NaCl-type InAs (+2% biaxial strain in the (001) plane, other dimensions held) was studied in r²SCAN, where its softest optical mode frequency at q = 0 (negative if unstable) equals 83.79 cm^-1. Within r²SCAN, CuIn3P2Se2 [P-4m2] is found to have a softest optical mode frequency at q = 0 (negative if unstable) of 48.07 cm^-1, a lattice thermal conductivity at 300 K, averaged over x, y and z of 9.915 W/mK, a κ_lat ⊥ c at 300 K of 11.14 W/mK, a c-axis component of the lattice thermal conductivity tensor at 300 K of 7.465 W/mK and a directionally averaged lattice thermal conductivity at 300 K without isotope scattering of 9.970 W/mK. Al2AsSb [I-42d] (+2.4% biaxial strain in the (001) plane) was studied in GGA-PBEsol, where its softest optical mode frequency at q = 0 (negative if unstable) equals 75.34 cm^-1, its lattice thermal conductivity at 300 K, averaged over x, y and z equals 28.06 W/mK, its κ_lat ⊥ c at 300 K equals 29.23 W/mK, its c-axis component of the lattice thermal conductivity tensor at 300 K equals 25.72 W/mK and its directionally averaged lattice thermal conductivity at 300 K without isotope scattering equals 28.49 W/mK. Within MEAM (force field), δ-Al3Ni2 [P-3m1] (+0.75% shear strain between [0001] and [11-20]) is found to have a softest optical mode frequency at q = 0 (negative if unstable) of 201.9 cm^-1. CdIn2SiO6 [R-3] was studied in GGA-PBEsol, where its softest optical mode frequency at q = 0 (negative if unstable) equals 96.28 cm^-1, its mean clamped-ion dielectric constant equals 4.840 and its n_avg (long-wavelength limit, mean over directions) equals 2.200. MgSn3O4 [Amm2] was studied in r²SCAN+rVV10, where its softest optical mode frequency at q = 0 (negative if unstable) equals 84.80 cm^-1. Within GGA-PBEsol, Na3TeF [Pm-3m] (+3.6% uniaxial strain along [111], other dimensions held) is found to have a softest optical mode frequency at q = 0 (negative if unstable) of 88.52 cm^-1, a mean clamped-ion dielectric constant of 4.176, a n_avg (long-wavelength limit, mean over directions) of 2.044 and an optical anisotropy Δn (n_e − n_o) of 0.025. CdHgTe2 [R3m] was studied in r²SCAN, where its softest optical mode frequency at q = 0 (negative if unstable) equals 18.20 cm^-1. Within GGA-PBEsol, Y4GaAs5 [Imm2] is found to have a softest optical mode frequency at q = 0 (negative if unstable) of 22.66 cm^-1, a mean clamped-ion dielectric constant of 8.993 and a n_avg (long-wavelength limit, mean over directions) of 2.999. CrNi3Zn2 [P4/mmm] was studied in HSE, where its softest optical mode frequency at q = 0 (negative if unstable) equals 104.6 cm^-1. Within r²SCAN+D3(BJ), HfZrSnSe6 [P312] (-0.5% biaxial strain in the (0001) plane) is found to have a softest optical mode frequency at q = 0 (negative if unstable) of 43.30 cm^-1. Within PET-OMat-S (machine-learned potential), Sr2Ca2Sb2S [I4/mmm] (on the lattice of Sr2Ca2Bi2S) is found to have a softest optical mode frequency at q = 0 (negative if unstable) of 40.33 cm^-1. Within PET-OMAD-S (machine-learned potential), BaZnBiBr [R-3m] is found to have a softest optical mode frequency at q = 0 (negative if unstable) of 21.71 cm^-1. NBrCl [P-1] (+0.8% biaxial strain in the (100) plane) was studied in HSE06+D3, where its softest optical mode frequency at q = 0 (negative if unstable) equals -127.0 cm^-1. YNiHgSi2 [I-4m2] was studied in HISS, where its softest optical mode frequency at q = 0 (negative if unstable) equals 83.18 cm^-1. MgPtPd2 [P4/mmm] (+2% biaxial strain in the (001) plane, other dimensions held) was studied in r²SCAN, where its softest optical mode frequency at q = 0 (negative if unstable) equals 112.3 cm^-1.